cyclo[C(CHCH3)CHCHCHCH](ads) + O(ads) → cyclo[C(CHCH2)CHCHCHCH](ads) + OH(ads) on Rh(211) by RPBE//rev-vdW-DF2 (remark: not checked against measurements) => reaction energy relative to isolated adsorbed species, without coadsorbate interactions -0.48 eV
decomposition of surface-bound NH2NH to surface-bound NHNH and hydrogen adatom on Ir(111) by optB88-vdW//rev-vdW-DF2 (remark: not checked against measurements) => reaction energy relative to isolated adsorbed species, without coadsorbate interactions 0.23 eV
*HCO → *CO + *H on Al3Ti(110) (Al-terminated) by RPBE//rev-vdW-DF2 (remark: not checked against measurements) => reaction energy relative to isolated adsorbed species, without coadsorbate interactions -0.14 eV
the reaction Rh(Cp)* + H* → Rh* + CpH* on Al/Rh-terminated RhAl(110) by RPBE//rev-vdW-DF2 (remark: this method puts whole depositions too far uphill) => reaction energy relative to isolated adsorbed species, without coadsorbate interactions 1.08 eV
otherwise uncovered germanium (001) surface with 2×1 periodicity, reaction SiH2Cl* → SiHCl* + H* (decomposition of an adsorbed fragment; the group's H moves to a surface Ge atom that is bonded to its site, and its Si atom bonds to a surface Ge atom that is bonded to its site) at neighbouring atoms of two dimers in one row (Ge-SiH2Cl and Ge-Cl), in-plane supercell area 2.56 nm² by r²SCAN+rVV10 (remark: not checked against measurements) => ΔEr to the product at the lowest-energy site found -0.20 eV
the reaction CHCHCH2O* → CCHCH2O* + H* on Co(0001) by optB88-vdW//rev-vdW-DF2 (remark: not checked against measurements) => reaction energy relative to isolated adsorbed species, without coadsorbate interactions -0.27 eV
the reaction AlH(CH3)2Br* → AlH(CH3)Br* + CH3* on Al-terminated Al3Ta(110) by optB88-vdW//rev-vdW-DF2 (remark: this method puts whole depositions too far uphill) => reaction energy relative to isolated adsorbed species, without coadsorbate interactions -0.26 eV
Si0.5Ge0.5(100)-(2×1):H (one H per dimer atom), etch step (*Ge)2(*SiH)GeH + O(g) → (*Ge)2(*SiH)Ge• + OH(g) (O• taking H), A_cell = 1.22 nm² by HSE06-D3(BJ)//r²SCAN+rVV10 (remark: not checked against measurements; a structure isn't fully relaxed; one random arrangement of the alloy; other bonds change too) => ΔE_rxn from isolated reactants to adsorbed products (before desorption) -3.67 eV, desorption energy of the gas-phase product 2.23 eV
Ni(CH2CHCH2)* + H* -> Ni* + CH3CHCH2* on NiSi(111) (Ni/Si termination) by RPBE//rev-vdW-DF2 (remark: this method puts whole depositions too far uphill) => reaction energy relative to isolated adsorbed species, without coadsorbate interactions -0.08 eV
the reaction SiCl4* → SiCl3* + Cl* on Si-terminated PtSi(011) (axes b < a < c) by r²SCAN+rVV10//rev-vdW-DF2 (remark: not checked against measurements) => reaction energy relative to isolated adsorbed species, without coadsorbate interactions -1.73 eV
decomposition of chemisorbed or physisorbed CH2CNHCH2 to surface-bound CH2CNHCH and H on Co/Si-terminated CoSi(100) by rev-vdW-DF2 (remark: not checked against measurements) => reaction energy relative to isolated adsorbed species, without coadsorbate interactions 0.05 eV
low-cristobalite SiO2(101) with 4.9 single silanol groups per square nanometre, reaction O-Sn(NMe2)3* + OH → O-Sn(NMe2)2(NMeCH2)* + H2O (hydrogen abstraction by a radical; following O-H* + Sn(NMe2)4 → O-Sn(NMe2)3* + HNMe2; the grafted Sn is bonded to one O of the surface), in-plane supercell area 1.63 nm² by HSE06-D3(BJ)//r²SCAN+rVV10 (remark: not checked against measurements) => E_rxn (separated products vs. separated reactants) -1.23 eV, reaction energy from separated reactants to separated products, best site found -1.45 eV, energy of reaction from isolated reactants to adsorbed products, before any product desorbs -1.66 eV, product desorption energy 0.43 eV